Simulation summary

formula	space group	case	method	remark	result
carbon	Fd-3m, no. 227	substitutional Au, charge +1, spin 1, about C3v symmetry, nucleus: C with 4 C at 1.51 to 1.56 Å and 1 Au at 2.52 Å, 2.52 Å from the atom with the most spin, mean of 3 alike	r²SCAN on HSE06 geometries	-	local spin population from Voronoi analysis -0.005 electrons
rutile germania	P42/mnm, no. 136	substitutional W impurity at the Ge site, charge +1, spin 1/2, about D2h symmetry, nucleus: O with 3 Ge at 1.87 to 1.91 Å, 4.42 Å from the atom with the most spin, mean of 8 alike	DD-PBE0 on HSE06 geometries	-	isotropic hyperfine interaction with the oxygen-17 nucleus -0.99 MHz; axial component of the ¹⁷O hyperfine tensor, (A∥ − A_iso)/2 -0.40 MHz; CQ(¹⁷O) 8.02 MHz; local spin population from Voronoi analysis 0.002 electrons
*CH2N → *HCN + *H on the Al/Ru-terminated RuAl(110) facet	-	-	harmonic transition-state theory on r²SCAN+rVV10//rev-vdW-DF2	the same calculation in rev-vdW-DF2 missed its lab check on barriers; the slab's lower magnetic state isn't used	log10 of the forward rate constant in s⁻¹ at 200 °C 7.1; log10 of the forward rate constant in s⁻¹ at 300 °C 8.2; log10 of the forward rate constant in s⁻¹ at 400 °C 8.9; log10 of the site-normalized backward rate constant in s⁻¹ at unit coverages, 300 °C 2.7
hafnon (hafnium silicate)	-	substitutional Pd impurity at the Hf site	DD-RSH-CAM	this charge state isn't settled	minimum Pd–O interatomic distance in charge state -2 2.18 Å; magnitude of the Pd displacement from its lattice site for defect charge -2 0.02 Å; minimum Pd–O interatomic distance in charge state -3 2.25 Å; magnitude of the Pd displacement from its lattice site for defect charge -3 0.01 Å
antiferrodistortive STO	-	substitutional Mo impurity at the Ti site, charge -1, spin 3/2, about C4h symmetry, nucleus: Ti with 6 O at 1.88 to 1.99 Å, 3.9 Å from the atom with the most spin, mean of 6 alike	PBEsol on HSE06 geometries	some of the distortion may be the host's own	local spin population from Voronoi analysis 0.111 electrons
gaseous Sn(NEtMe)	-	name: (ethylmethylamido)tin	binary-encounter-Bethe (BEB) theory on G0W0 levels//ωB97X-D3(BJ)	not checked against measurements	Maxwellian electron-impact ionization rate coefficient at Te = 2 eV 1.7e-15 m³/s; Maxwellian electron-impact ionization rate coefficient at Te = 3 eV 8.2e-15 m³/s; Maxwellian electron-impact ionization rate coefficient at Te = 5 eV 3.6e-14 m³/s; Maxwellian electron-impact ionization rate coefficient at Te = 10 eV 1.4e-13 m³/s
V-doped Ge (Fd-3m, 3.12 at.% substitutional V, 1.4×10²¹ cm⁻³)	-	neutral dopants arranged periodically, fixed undoped r2SCAN cell, without spin-orbit interaction, Ec evaluated at L	TASK on r²SCAN geometries	not checked against measurements; the valence band edge is ill-defined	mean energy of the majority-spin V d level in the conduction band relative to the VBM 0.970 eV; majority-spin conduction-band V d level, bottom relative to E_VBM 0.59 eV; top of the vanadium d level, majority spin, in the conduction band, above the valence band edge 1.41 eV; filling of the majority-spin V d level in the conduction band 0.0 %; V weight of the majority-spin V d level in the conduction band 54 %
wurtzite AlN	P63mc	Zr on Al's site next to a vacancy of N, charge -1, spin 1/2, about Cs symmetry, nucleus: Al with 3 N at 1.92 to 1.95 Å, 2.85 Å from the atom with the most spin, mean of 2 alike	r²SCAN on HSE06 geometries	the isotropic part lacks core polarization	²⁷Al Fermi contact coupling A_iso 205 MHz; ²⁷Al dipolar hyperfine coupling b (A∥ = a_iso + 2b) 14.7 MHz
Pt(111)/w-Al0.67Sc0.33N(0001)/Pt(111) capacitor in short circuit	-	8 cation planes thick, ordered alloy with zigzag chains of the rarer cation, fcc Pt strained to fit the film, abrupt single-domain model, polarized from bottom to top, with one N vacancy in the outermost layer at the top interface, one per 55 Å², neutral cell	PBEsol with a finer k-mesh on r²SCAN+rVV10 geometries	not checked against measurements	E_f(vacancy) (vs. N2 at 0 K, uncorrected) 1.83 eV
amorphous indium gallium zinc oxide with an atomic ratio of In:Ga:Zn = 2:3:1	-	O atom (neighbours Ga at 2.02 Å (which has 5 O), In at 2.11 Å (4 O), In at 2.14 Å (5 O); 2.54 Å from the defect) at an O vacancy (charge 0; the missing O was bonded to 2 In and 2 Ga; nearest metals Ga at 1.6 Å, In at 2.0 Å, In at 2.2 Å, Ga at 2.2 Å and Zn at 3.5 Å), 1 eV broadening applied, energy calibrant: measured ZnO peak	r²SCAN with a full core hole	not checked against measurements; a learned potential made the glass	maximum cross-section σ_max of the 1st of 3 O K-edge absorption peaks 0.90 Mb; O K-edge XAS peak cross-section (peak 2 of 3) 0.63 Mb; O K-edge NEXAFS cross section at the 3rd of 3 maxima 0.41 Mb
amorphous Ga-Zn oxide (Ga:Zn = 1:1)	-	Zn atom (bonded to 3 O and 1 H; to 4 O without the defect; 1.90 Å from the defect) at an O vacancy holding one H (charge -1; as H on metal; the missing O was bonded to 2 Ga and 2 Zn; nearest metals Ga at 1.1 Å, Ga at 1.7 Å, Zn at 2.3 Å, Zn at 2.4 Å and Zn at 3.5 Å)	r2SCAN meta-GGA	not checked against measurements; a learned potential made the glass; metals trap two of the electrons; without the cell's charged background, about 0.2 eV higher per unit of positive charge; with the core hole its sign may differ	ΔEB(Zn 1s, initial state) with respect to the pristine-film Zn average 0.66 eV; initial-state Zn 1s core-level binding energy shift relative to the same atom in the defect-free structure 0.42 eV
beta-gallium(III) oxide	-	substitutional K impurity at the Ga site, octahedral Ga site, -2 charge state, free-carrier scattering neglected, directionally averaged	HSE06 (partly with r²SCAN force constants) + T-matrix and Boltzmann transport	the same calculation in r2SCAN missed its lab check on dopants that give free carriers; the defect's scattering is probably a little low	critical defect density nc for a 10% loss of lattice thermal conductivity (LTC) at 300 K 4.1e+19 per cm³; critical defect density nc for a 50% loss of lattice thermal conductivity (LTC) at 300 K 7.2e+20 per cm³